{"formula": "Cd4SSeTe2", "sg": "P3m1, #156", "xc": "DFT-LDA", "volume [Å³/atom]": 28.8}